Within HSE06, GaS4V [Cmcm, #63] is found to have a calculated bandgap energy of 1.2 eV.
Within r²SCAN, the (11-20) facet of BiSeTeTl [R3m, #160] (t_film = 8.7 Å) is found to have a calculated bandgap energy of 1.1 eV.